{"compound": "Mo at the coincidence interface of W(001) with TiN(001)", "system": "one solute atom per 0.80 nm², matched at 8:9 surface cells, rotated by 45°, TiN strained by -0.2% and -0.2%", "method": "r²SCAN", "remark": "not checked against measurements; an idealized interface, with no sites tried inside the TiN", "solute segregation energy to the free W fracture surface relative to a substitutional site in bulk W (negative if bound) [eV]": -0.79}